Computed values

Ti2NbSi6(001) (space group C222), 6.6 Å film; PBEsol; surface energy γ 2.2 J/m²
ScPd5Te (space group P4/mmm), Cl_Te, 1 in 4; HSE12s; electronic DOS in a window of about ±0.4 eV centered on the Fermi energy 0.281 states/eV per atom
Ta2TiSiC4(11-20) (space group P3m1), 8.2 Å film; PBEsol; electronic DOS in a window of about ±0.2 eV centered on the Fermi energy 0.459 states/eV per atom
Sr2NiCu, (10-10) surface slab, about 7 Å thick (on the ordered crystal's own axes), with Co for the outermost Cu; PBEsol; mean nearest-neighbour (NN) spacing 2.626 Å; vertical distance between the top and bottom atoms 5.784 Å; nearest-neighbour distance from a substitution site to the rest of the slab 2.285 Å
RuAl6Si2 (space group P-62m); PET-OMAD-S (machine-learned potential) (remark: without LO-TO splitting); highest-frequency Γ mode without LO–TO splitting 368 cm^-1
Ca2Au2PSb (space group P3m1); optB88-vdW (remark: doubtful); electronic DOS in a window of about ±0.4 eV centered on the Fermi energy 0.281 states/eV per atom
NbAu2 (space group Cmcm), Cu_Au, 1 in 24; r2SCAN+SOC; electronic DOS in a window of about ±0.4 eV centered on the Fermi energy 0.547 states/eV per atom
MgInBi (space group F-43m); HSE06; theoretical HOMO-LUMO gap 0.055 eV
MgZr3Co2(110) (space group P4/mmm), 6.5 Å film; r²SCAN (remark: doubtful); electronic DOS in a window of about ±0.2 eV centered on the Fermi energy 0.702 states/eV per atom
ullmannite-type IrBiSe(001), 12.6 Å film; PBEsol; electron affinity χ 4.4 eV
1T-palladium diselenide, Pd_Se[0], 27-atom cell; SOGGA; electronic DOS in a window of about ±0.4 eV centered on the Fermi energy 0.409 states/eV per atom
Zr4CN3(11-20) (space group P-3m1), 6.4 Å film; HSE06 (remark: doubtful: it includes the strain energy of another functional's geometry); surface energy γ 2.7 J/m²